With HSE06 hybrid DFT, we obtain for a neutral Al-on-Sc antisite in Sc3AlO (Pm-3m) (40-atom cell, from the pure elements) (remark: doubtful: it includes the strain energy of another functional's geometry) a ΔE$_f$ of 1.74 eV. Calculations on K$_2$PdHg$_2$Cl$_8$ (C2/m, no. 12) with r2SCAN meta-GGA yield a formation energy from the elements of -1.23 eV atom⁻¹.